When NiAl (Pm-3m) (under a constant hydrostatic tension of 2 GPa, in tension along [111], other stresses relaxed, stress and strain counted from the hydrostatic state) is calculated with r2SCAN (remark: past the first instability in r2SCAN), the length of the most stretched Ni–Al bond at 12.5% tensile strain is 2.798 angstrom, the length of the most stretched Ni–Al bond at 15% tensile strain is 2.860 angstrom, the length of the most stretched Ni–Al bond at 17.5% tensile strain is 2.922 angstrom, the length of the most stretched Ni–Al bond at 20% tensile strain is 2.984 angstrom, the length of the most stretched Ni–Al bond at 22.5% tensile strain is 3.046 angstrom and the length of the most stretched Ni–Al bond at 25% tensile strain is 3.108 angstrom.